Crystal, Space group, Case, Theory, Remark, Electron affinity [eV]
Cu2WP2Cl2, -, "Ta substituting for W in a sheet, 1 in 4", DFT-PBEsol, doubtful, 4.20
(100) CdHgZnTe3 surface, "Imm2, No. 44", d_slab = 9.0 Å, DFT-PBE, -, 3.88
Sr2MgH6, -, "(10-10) film, about 9 Å thick (on the ordered crystal's own axes), with I for the outermost H", HSE06@PBE, -, 2.71
(001) InCl surface, "Cmcm, No. 63", d_slab = 6.7 Å, DFT-PBE, -, 3.14